Compound; Space group; Case; Functional; Remark; Result
Si0.5Ge0.5 biaxially strained to match the underlying Si(001) substrate; -; "Ge atom (bonded to 3 Si at 2.41 to 2.43 Å; 2.1 Å from the defect's centre; 1.9 Å into the Si0.5Ge0.5 from the interface) at a Si vacancy (charge -2; 0.7 Å into the Si0.5Ge0.5 from the interface) in a stack"; PBEsol ΔSCF on HSE06 geometries; "atoms' shifts narrowly missed their lab check; one small model of the interface"; "defect-induced shift in the Ge 2p binding energy of the same atom -1.11 eV; contribution of initial-state effects to the germanium 2p XPS shift compared with the same atom without the defect -1.04 eV; final-state relaxation contribution to the Ge 2p BE shift vs. the same atom with no defect -0.07 eV"
wurtzite AlN; -; Ge-for-Al substitution paired with a Zr-for-Al substitution, charge 0, atom: Ge with 3 N at 1.96 to 1.98 Å, part of the defect; HSE06 ΔSCF on r²SCAN geometries; such values missed their lab check; Ge 2p core-level binding energy shift relative to substitutional Ge on the Al site in charge state +1 -1.77 eV
GeO2 on (001) germanium; -; "Ge atom (bonded to 4 O at 1.75 to 1.78 Å; 4.8 Å into the amorphous GeO2 from the interface) in a stack"; HSE06 ΔSCF; "atoms' shifts narrowly missed their lab check; one small model of the interface; a final state kept from drawing electrons into an empty level; includes this model's interface dipole"; ΔBE(Ge 2p) vs. the mean in the Ge interior 2.57 eV
diamond-cubic Ge; -; substitutional Sb atom paired with a substitutional Si atom, at the measured lattice, charge +1, atom: Ge with 3 Ge at 2.44 to 2.45 Å and 1 Sb at 2.63 Å, 2.6 Å from the defect; PBEsol ΔSCF on r²SCAN geometries; "such values missed their lab check; one k-point can split like atoms by about 0.3 eV"; Ge 2p core-level shift relative to the perfect crystal 0.40 eV
rutile GeO2; P42/mnm; Au on Ge's site, charge +1, atom: Ge with 6 O at 1.85 to 1.90 Å, 3.5 Å from the defect; r²SCAN ΔSCF; such values missed their lab check; "Ge 2p core-level shift relative to the perfect crystal 0.29 eV; initial-state term of ΔE_B(Ge 2p) (defective minus perfect crystal) 0.32 eV; final-state term of the Ge 2p CLS (referenced to the defect-free bulk) -0.03 eV"
wurtzite GaN; P63mc; Ge on Ga's site next to Mg on Ga's site, charge 0, atom: Ge with 4 N at 1.84 to 1.90 Å, part of the defect; PBEsol ΔSCF on r²SCAN geometries; such values missed their lab check; Ge 2p core-level binding energy shift relative to substitutional Ge on the Ga site in charge state +1 -0.48 eV
C-type O3Y2; -; Al-for-Y substitution paired with a Ge-for-Y substitution, charge +1, on the Y site with 6 O at 2.28 Å and the Y site with 6 O at 2.25 to 2.33 Å, atom: Ge with 4 O at 1.78 to 1.83 Å, part of the defect; r²SCAN ΔSCF; such values missed their lab check; "Ge 2p core-level binding energy shift relative to substitutional Ge on the Y site in charge state +1 -0.18 eV; initial-state contribution to the Ge 2p core-level shift relative to substitutional Ge on the Y site in charge state +1 -0.20 eV; core-hole screening contribution to the Ge 2p binding-energy shift with respect to substitutional Ge_Y with charge +1 0.02 eV"
SiO2 on the (001) surface of Si0.5Ge0.5 constrained in plane to the silicon lattice; -; "Ge atom (bonded to 2 Si at 2.36 to 2.38 Å and 2 Ge at 2.42 to 2.43 Å; 3.3 Å from the defect's centre; 7.6 Å into the Si0.5Ge0.5 from the other interface) at interstitial H (charge +1; 8.3 Å into the Si0.5Ge0.5 from the interface) in a stack"; HSE06 ΔSCF; "atoms' shifts narrowly missed their lab check; one small model of the interface; the alloy is an ordered stand-in"; defect-induced shift in the Ge 2p binding energy of the same atom 0.40 eV